cubic AlMgZn in F-43m, no. 216 / PET-OMAD-S (machine-learned potential) / longitudinal wave speed cL in a polycrystal: 5.397 km s⁻¹ / polycrystalline transverse sound velocity: 3.001 km s⁻¹ / elastic Debye temperature θD: 372.7 K
cubic ErIr4Mn in F-43m, no. 216 / PET-OMat-S (machine-learned potential) (remark: not the ground state) / longitudinal wave speed cL in a polycrystal: 3.990 km s⁻¹ / polycrystalline transverse sound velocity: 1.780 km s⁻¹ / elastic Debye temperature θD: 232.2 K
cubic Ca6S6Se2Zr in Fm-3m, no. 225 / PET-OMat-S (machine-learned potential) / longitudinal wave speed cL in a polycrystal: 5.504 km s⁻¹ / polycrystalline transverse sound velocity: 3.270 km s⁻¹ / elastic Debye temperature θD: 366.8 K
cubic CaCuPtSr in F-43m, no. 216 / PET-MAD-S 1.6 (machine-learned potential) / longitudinal wave speed cL in a polycrystal: 3.324 km s⁻¹ / polycrystalline transverse sound velocity: 1.755 km s⁻¹ / elastic Debye temperature θD: 204.5 K
trigonal HfIr9Ti2 in P-3m1, no. 164 / DFT-PBEsol / longitudinal wave speed cL in a polycrystal: 5.367 km s⁻¹ / polycrystalline transverse sound velocity: 3.005 km s⁻¹ / elastic Debye temperature θD: 409.1 K
monoclinic Al2Ga2P3Sb in Cm, no. 8 / DFT-PBEsol / longitudinal wave speed cL in a polycrystal: 5.869 km s⁻¹ / polycrystalline transverse sound velocity: 3.340 km s⁻¹ / elastic Debye temperature θD: 393.3 K
cubic Ca4PoTe3 in Pm-3m, no. 221 / DFT (LDA) / longitudinal wave speed cL in a polycrystal: 3.999 km s⁻¹ / polycrystalline transverse sound velocity: 2.364 km s⁻¹ / elastic Debye temperature θD: 248.8 K
orthorhombic CoMnNi4 in Pmm2, no. 25 / DFT-PBEsol / longitudinal wave speed cL in a polycrystal: 5.894 km s⁻¹ / polycrystalline transverse sound velocity: 3.376 km s⁻¹ / elastic Debye temperature θD: 509.1 K
cubic MgOY3 in Pm-3m, no. 221 / PET-OMAD-S (machine-learned potential) / longitudinal wave speed cL in a polycrystal: 5.322 km s⁻¹ / polycrystalline transverse sound velocity: 3.114 km s⁻¹ / elastic Debye temperature θD: 368.3 K
SrCaLi2HfSe5 in Cm / DFT-PBEsol / longitudinal wave speed cL in a polycrystal: 3.918 km s⁻¹ / polycrystalline transverse sound velocity: 2.168 km s⁻¹ / elastic Debye temperature θD: 253.8 K
orthorhombic Ge3LaSi2 in Imm2, no. 44 / DFT-PBEsol / longitudinal wave speed cL in a polycrystal: 4.990 km s⁻¹ / polycrystalline transverse sound velocity: 2.865 km s⁻¹ / elastic Debye temperature θD: 351.6 K
monoclinic HfSi2Ta2Zr in Cm, no. 8 / DFT-PBEsol / longitudinal wave speed cL in a polycrystal: 5.528 km s⁻¹ / polycrystalline transverse sound velocity: 3.291 km s⁻¹ / elastic Debye temperature θD: 421.7 K
Ca3Mg3Ag2Au4 in Cm / DFT-PBEsol / longitudinal wave speed cL in a polycrystal: 3.002 km s⁻¹ / polycrystalline transverse sound velocity: 1.666 km s⁻¹ / elastic Debye temperature θD: 198.8 K
cubic AlCu4Ta in F-43m, no. 216 / SevenNet-l3i5 (machine-learned potential) / longitudinal wave speed cL in a polycrystal: 4.583 km s⁻¹ / polycrystalline transverse sound velocity: 2.078 km s⁻¹ / elastic Debye temperature θD: 294.4 K
cubic CaCd2Sr in Fm-3m, no. 225 / PET-MAD-S 1.6 (machine-learned potential) / longitudinal wave speed cL in a polycrystal: 3.375 km s⁻¹ / polycrystalline transverse sound velocity: 1.921 km s⁻¹ / elastic Debye temperature θD: 204.0 K
MgHfAgZn in F-43m / PET-OMat-S (machine-learned potential) / longitudinal wave speed cL in a polycrystal: 4.069 km s⁻¹ / polycrystalline transverse sound velocity: 2.145 km s⁻¹ / elastic Debye temperature θD: 271.0 K